{"formula": "Be3AlCrN5", "sg": "P2_1, no. 4", "xc": "r2SCAN", "total magnetic moment per atom [μB per atom]": 0.00}
{"formula": "Th2Ta2Fe15", "sg": "R-3m, no. 166", "xc": "r2SCAN", "total magnetic moment per atom [μB per atom]": 1.82}